First-principles data

crystal & space group & case & functional & remark & result \\
\hline
CuAu-I ordered In$_{0.5}$Ga$_{0.5}$As & - & arsenic on the gallium site, net magnetization 1 μB (q = +1), 0 μB (q = 0) & r²SCAN & one charge would lose its carrier to a band; such values missed their lab check & relaxation energy (charge +1, from the geometry of charge 0) 0.11 eV; Huang Rhys factor (charge +1, from the geometry of charge 0) 7.5; effective phonon energy (charge +1, along the +1/0 configuration coordinate) 14 meV; relaxation energy (charge 0, from the geometry of charge +1) 0.11 eV; Huang Rhys factor (charge 0, from the geometry of charge +1) 7.3; effective phonon energy (charge 0, along the +1/0 configuration coordinate) 14 meV \\
α-quartz GeO2 & P3121 & Hf on Ge's site next to Si on Ge's site, charge 0, C1 symmetry & HSE06 at r2SCAN's lattice & - & mean distance from Si to 4 O neighbours (for the defect's Si) 1.619 Å \\
Ni$_2$Al$_3$ & P$\bar{3}$m1, #164 & tungsten on the nickel site & r²SCAN & - & Bader charge of W -3.62 e; magnetic moment of W 0 μB; relaxation volume 12.8 Å³; shortest W-Al distance 2.51 Å; shortest W-Ni distance 2.67 Å \\
AlN & - & scandium on the aluminum site next to zirconium on the aluminum site, charge -1, spin 1, about Cs symmetry, nucleus: Al with 4 N at 1.80 to 1.91 Å, 3.2 Å from the atom with the most spin, mean of 2 alike & DD-PBE0 on HSE06 geometries & - & quadrupole coupling eQVzz/h of ²⁷Al -4.50 MHz; net spin on the atom (in its Voronoi cell) 0.013 electrons \\
a bilayer of PtSSe (S-Pt-Se from the bottom) on GaS in AbbA CaB stacking & - & sites lettered from the bottom, anions in capitals, strained to a common lattice & DFT-LDA & not checked against measurements & energy relative to AbbA BcA stacking 7.06 meV per unit cell; interlayer spacing between the facing atomic planes 2.836 Å; electrostatic potential step (vacuum above minus below) 547.4 mV; interlayer shear mode of rigid layers 18.3 cm-1; interlayer breathing mode of rigid layers 30.5 cm-1 \\
OH-covered a-SiO$_2$ with 4.1 OH nm⁻² & - & reaction O-H* + O-GeF3* → (O)2GeF2* + HF (later ligand exchange; following O-H* + GeF4 → O-GeF3* + HF; the grafted Ge is bonded to one O and one OH of the surface), 1.45 nm² surface cell & HSE06-D3(BJ)//r2SCAN+rVV10 & r2SCAN+rVV10 missed its lab check on barriers; one patch of a glass that a learned potential made & activation barrier 0.95 eV; reverse barrier (from the adsorbed products) 0.57 eV \\
H/Si(110) (initially one H atop each surface Si) with 2.4 × 10¹⁴ cm⁻² of added HCl & - & recoil ejection of Cl from the surface, Cl bonded to 1 surface Si atom and 1.01 Å lower than the highest atom, initial velocity along the outward normal, 1.25 nm² supercell, T = 0 K & PBEsol on r2SCAN geometries & the same calculation in r2SCAN missed its lab check on differences between elements' cohesive energies & frozen-atom removal energy (to take neutral Cl far away with every atom frozen) 4.85 eV \\
Pt monomer on bare RuO$_2$(110) & - & - & rev-vdW-DF2 & the same calculation in r2SCAN+rVV10 missed its lab check on metal adatoms & adsorption energy from the free atom (negative if bound) -3.536 eV \\
TaBr$_5$* → TaBr$_4$* + Br* on Cl-precovered, Si-terminated TaSi$_2$(10$\bar{1}$2) (7.9 Cl/nm²) & - & surface cell area 1.53 nm² & harmonic transition-state theory on r2SCAN+rVV10//rev-vdW-DF2 & the same calculation in rev-vdW-DF2 missed its lab check on clean surfaces' barriers; the surface itself rearranges; the layer rearranges into a lower form than its reference; counts from the reactant's rearranged layer; the top may be too high, as its layer is in a higher form than the reactant's; may include a further rebuilding of the surface; may be too fast, as any rise to the separated fragments isn't counted & log10 of the forward rate constant in s⁻¹ (200 °C) -0.6; log10 of the forward rate constant in s⁻¹ (300 °C) 1.7; log10 of the forward rate constant in s⁻¹ (400 °C) 3.4 \\
amorphous As2Se3 & - & reaction As-Se + NH3 → As-NH2 + H-Se of one molecule with one As-Se bond, at one 2.43 Å bond picked for a low transition state and for a low product, with the attacked As bonded to 3 Se, and the leaving Se to 2 As at an angle of 91° to the bond & transition-state theory on r2SCAN+rVV10 & not checked against measurements; a learned potential made the glass; no tunnelling or back reaction & log10 of the prefactor in s⁻¹ (including the zero-point term, 900 °C) 12.8 \\
V_O + N near the interface of a-HfO$_2$ on a-InGaZn$_4$O$_7$ & - & 1.0 angstroms inside the HfO$_2$ (amorphous) from interface 1 & HSE & one site in one model; shallow levels aren't counted; includes a wider rearrangement of the stack; a more oxidized form may be more stable & stable charge with the Fermi level at the VBM of amorphous InGaZn4O7 5 e \\
amorphous Ga-Zn oxide (Ga:Zn = 5:1) & - & O atom (bonded to 3 Ga at 1.88 to 1.91 Å), defect-free, quenched sample 5 & r²SCAN & such values missed their lab check; a learned potential made the glass & quadrupole coupling C_Q of ¹⁷O 6.08 MHz; field-gradient asymmetry η 0.39 \\
m-HfO$_2$ & - & titanium on the hafnium site next to the nitrogen interstitial, charge +2, spin 1/2, about C1 symmetry, nucleus: Hf with 7 O at 2.06 to 2.28 Å and 1 N at 2.43 Å, 2.43 Å from the atom with the most spin & PBEsol on HSE06 geometries & - & net spin on the atom (in its Voronoi cell) -0.005 electrons \\
ordered Hf$_{0.5}$Zr$_{0.5}$O$_2$ & Pc, #7 & lanthanum on the zirconium site next to tungsten on the hafnium site, polar orthorhombic phase, Hf and Zr in alternate (001) planes, charge -3, spin 1, about C1 symmetry, nucleus: O with 1 Hf at 2.02 Å, 1 W at 2.10 Å and 1 La at 2.40 Å, 2.1 Å from the atom with the most spin & PBEsol on HSE06 geometries & the sign means little, as η is near 1 & quadrupole coupling eQVzz/h of ¹⁷O -2.16 MHz \\
clean Mo(211) surface after uptake of 1.0 S atoms/nm² & - & reaction S(g) → S(surface), 0.97 nm² surface cell & RPBE//r2SCAN+rVV10 & r2SCAN+rVV10 missed its lab check; r2SCAN+rVV10's magnetism here may be an artefact & mean reaction energy (from zero up to this coverage) -5.35 eV \\
4H-SiC & - & aluminum on the silicon site next to beryllium on the silicon site, most stable configuration of each charge state & DD-r2SCAN & the spin is unsure; the pair may not be bound; its two charges lie on unlike sites or axes; not checked against measurements & transition level above valence band (-1/-2) 1.08 eV; pressure coefficient of the transition level's height above the valence band (-1/-2) 2 meV/GPa; pressure coefficient of the transition level's depth below the conduction band (-1/-2) 1 meV/GPa \\